B-precovered Mo(321) (16.2 B per nm²) with adsorbed MoCl5, supercell area of 1.11 nm²
functional: optB88-vdW//rev-vdW-DF2
remark: the same calculation in rev-vdW-DF2 missed its lab check on clean surfaces; it may split as it lands; the search may have missed a lower arrangement of the layer
adsorption energy (negative if bound): -4.15 eV

SiH2I2 adsorbed on Si-terminated CoSi2(111) precovered with 6.3 I per nm², 1.12 nm² cell
functional: RPBE//rev-vdW-DF2
remark: the same calculation in rev-vdW-DF2 missed its lab check on clean surfaces; the layer has a lower arrangement that the search missed
adsorption energy (negative if bound): 0.51 eV
change in adsorption energy from the clean surface (positive if weaker): 0.27 eV

Al(N(CH3)2)3 adsorbed on Al-terminated θ-CuAl2(001) precovered with 2.2 acac per nm², 1.83 nm² cell, acac: acetylacetonate
functional: rev-vdW-DF2
remark: this method missed its lab check on clean surfaces; the surface itself rearranges; the layer rearranges into a higher form than its reference, and a lower one may exist; the layer has a lower arrangement that the search missed
adsorption energy (negative if bound): -1.37 eV
change in adsorption energy from the clean surface (positive if weaker): 1.31 eV

HCHO on Ru(0001) precovered with C10H14 (p-cymene) at 0.6 per nm², 1.59 nm² cell, cymene: p-cymene
functional: RPBE//rev-vdW-DF2
remark: the same calculation in rev-vdW-DF2 missed its lab check on clean surfaces
adsorption energy (negative if bound): -0.55 eV